Simulation summary

BaBiF6 (P42/mcm) was studied in DFT (r2SCAN), where its in-plane (ab) electron effective mass equals 20 m₀.

Ba6Sn2N (P21/c) was studied in DFT (r2SCAN), where its me* at 6° from the ab-plane normal equals 0.18 m₀, its conduction-band effective mass along b equals 0.47 m₀ and its electron effective mass at 6° from the a axis equals 0.63 m₀.